Computed values

Task: estimate the r2SCAN+rVV10 result for Ba1 Mg2 Pb1 Sn1 in P4/nmm, tetragonal.
Answer: formation energy -0.56 eV/atom

Task: estimate the r2SCAN+rVV10 result for Cl1 H1 Zn1 in P2_12_12_1, orthorhombic.
Answer: formation energy -0.67 eV/atom

Task: estimate the r²SCAN result for PbZrO3 in R-3c.
Answer: formation energy -2.69 eV/atom

Task: estimate the r2SCAN+rVV10 result for Na2MgHgP in P4/nmm.
Answer: formation energy -0.46 eV/atom

Task: estimate the r²SCAN result for Sc3HfC2 in R-3m.
Answer: formation energy -0.61 eV/atom

Task: estimate the r2SCAN+rVV10 result for Ge3 Os1 Ru1 in Pbcn, orthorhombic.
Answer: formation energy -0.21 eV/atom

Task: estimate the r²SCAN result for Be1 P1 Ti1 in P-62m, hexagonal.
Answer: formation energy -0.73 eV/atom

Task: estimate the r2SCAN+rVV10 result for F2 Mn1 Na3 O4 in C2, monoclinic.
Answer: formation energy -2.01 eV/atom

Q: What does r²SCAN give for LaNi2P2 in I4/mmm (no spin)?
A: The formation energy is -1.06 eV/atom.

Task: estimate the r²SCAN result for P2 Si1 W3 in Amm2, orthorhombic.
Answer: formation energy -0.31 eV/atom

Q: What does r²SCAN give for Cu9 P4 in Pm-3m, cubic?
A: The formation energy is -0.07 eV/atom.

Q: What does r²SCAN give for Nb1 O4 Tl3 in P6_3, hexagonal?
A: The formation energy is -1.71 eV/atom.

Q: What does r2SCAN+rVV10 give for Ca1 In7 N2 in P-3m1, trigonal?
A: The formation energy is -0.27 eV/atom.

Task: estimate the r²SCAN result for In1 Li1 Se1 in Aem2, orthorhombic.
Answer: formation energy -0.80 eV/atom

Task: estimate the r2SCAN+rVV10 result for Br1 Ca1 Si1 in P-6m2, hexagonal.
Answer: formation energy -1.26 eV/atom

Q: What does r2SCAN+rVV10 give for NbPb4Se2 in P3m1?
A: The formation energy is -0.47 eV/atom.